DFT results

| formula | space group | system | functional | remark | isotropic component of the ¹⁷⁷Hf hyperfine tensor [MHz] | ¹⁷⁷Hf dipolar HFC A$_{dip}$ (A∥ = A$_{iso}$ + 2A_dip) [MHz] |
|---|---|---|---|---|---|---|
| polar orthorhombic HfO$_{2}$ | Pca2$_{1}$ | Ti$_{Hf}$–H$_{i}$ complex, charge -3, spin 1, about C1 symmetry, nucleus: Hf with 7 O at 2.06 to 2.23 Å, 3.37 Å from the atom with the most spin | DD-PBE0 on HSE06 geometries | hardly checked against measurements for such a metal; the electron may be partly the host's own; the isotropic part lacks core polarization | 3.19 | 0.12 |